First-principles data

r2SCAN+rVV10 gives anti-Ruddlesden-Popper Ca4Sb2O a calculated least direct gap of 1.51 eV.